DFT (r2SCAN) predicts that trigonal Pd2GaAl2 [P-3m1] has a calculated band gap Eg of 0.00 eV.

r2SCAN+U gives MgNiCoF6 [P-31c] a calculated band gap Eg of 4.06 eV.

hybrid DFT (HSE06) gives orthorhombic CuRhO3 [Cmmm] a calculated band gap Eg of 0.00 eV.

hybrid DFT (HSE06) gives cubic La2Zr2O7 [Fd-3m] a calculated band gap Eg of 5.60 eV.